First-principles data

crystal, case, theory, remark, result
"Ge(110), with one H on each top Ge atom, after adsorbing 1.5 HCl per nm²", "reaction HCl(g) → HCl(surface, split or whole), 1.36 nm² cell", HSE06//r2SCAN+rVV10, "r2SCAN+rVV10 missed its lab check on metals; a rebuilt layer, which a real surface needn't reach", "avg. reaction energy, zero to current coverage -0.07 eV; mean differential reaction energy over the coverage step from 0.7 per nm² to this coverage -0.23 eV"
"Hf0.5Zr0.5O2:(Sr,Ta) in the polar Pca2₁ phase, on 3.12% and 6.25% of cation sites respectively", "stress-free, one quasi-random Zr15Hf14Ta2SrO64 cell", r2SCAN+rVV10, -, effective CN of Ta 6.7; average bond distance of Ta to its bonded neighbors 2.049 Å; effective CN of Hf 6.7; average bond distance of Hf to its bonded neighbors 2.132 Å; effective CN of Zr 6.7; average bond distance of Zr to its bonded neighbors 2.144 Å
single hydrogen atom substituted into the ruthenium lattice 4.2 Å beneath the (0001) face, "H sits at the side of the vacancy, whose formation is included", rev-vdW-DF2, this method missed its lab check on pure metals, "replacement energy of Ru by H, with ½ H2(g) as the H source and solid Ru as the Ru reservoir 2.61 eV"
intermediate state in Si-O bond cleavage by HF2⁻(aq) in SiO2 represented by the cluster Si(OH)2F-OSi(OH)3, "6 further explicit waters, etchant at 1 mol/L, associative path; at this point: adduct", ωB97M-V/SMD//B3LYP-D4, -, WBI of the Si–O bond to the leaving group 0.67; q_IAO(central Si) 1.94 e; intrinsic atomic orbital (IAO) charge of the departing oxygen -1.03 e